BaGa3Al, (100) film, about 11 Å thick, with Mg for the outermost Al by HSE06 => work function φ 3.3 eV
hexagonal In1 N2 Ti4 Zn1 (space group #187), neutral missing indium atom, 32-atom cell by PBEsol => electronic DOS in a window of about ±0.4 eV centered on the Fermi energy 0.592 states/eV per atom
monoclinic Mo1 Ta3 W2 (100) (space group #10), 5.6 Å film by r²SCAN+SOC => work function φ 3.9 eV
rhombohedral Ga4 La1 Ni1 Ru2 (space group #166) by r2SCAN => calculated bandgap energy 0.0 eV
rhombohedral Ir1 Ni1 (10$\bar{1}$0) (space group #166), 4.6 Å film by r2SCAN => average nearest-neighbor distance 2.443 Å, z$_{max}$ − z$_{min}$ of the slab's atomic positions 3.567 Å, minimum nearest-neighbour distance 2.372 Å
PbFCl-type terbium oxide chloride (100), 5.8 Å film by PBEsol (remark: doubtful: the gap is so narrow that the bands may be crossed or inverted) => calculated bandgap energy 0.0 eV
monoclinic Ac2 Mn1 O6 Zn1 (space group #12), neutral manganese-on-actinium antisite, 30-atom cell, from the pure elements by r²SCAN+rVV10 (remark: doubtful: it includes the strain energy of another functional's geometry) => formation energy 6.6 eV
CoNi2Al2 (space group R-3m), (10-11) surface, 9.1 Å film by r2SCAN => work function φ 4.3 eV
BaCdBiF (space group P4/nmm), (100) surface, 4.6 Å film by HISS+SOC => calculated bandgap energy 0.8 eV
orthorhombic Ba5 In2 Sn1 (space group #69), gallium atom occupying a tin lattice site, 1 in 4 by optPBE-vdW => substitution energy 1.1 eV
hexagonal As1 Hf2 (space group #189) by PBEsol => E$_{form}$ -0.8 eV/atom
orthorhombic C1 Ge3 (space group #44) by r2SCAN => lattice parameter along the a axis 3.634 Å, b 11.97 Å, c lattice constant 6.336 Å, mass density 5.541 g/cm^3, average nearest-neighbor distance 2.060 Å, minimum nearest-neighbour distance 1.628 Å
LuScNi2Ga4 (space group Amm2) by PBEsol => average volume per atom 15 Å^3/atom
tetragonal Cr4 V5 (110) (space group #139), 12.3 Å film by mBEEF => electronic DOS in a window of about ±0.2 eV centered on the Fermi energy 0.994 states/eV per atom
tetragonal C1 Sb2 Sc4 (space group #139), neutral missing scandium atom (14-fold site), 35-atom cell, from the pure elements by SCAN+rVV10 (remark: doubtful: it includes the strain energy of another functional's geometry) => formation energy 1.9 eV
tetragonal Al1 Cu1 Pd2 (100) (space group #139), 8.0 Å film by PBEsol => work function φ 4.7 eV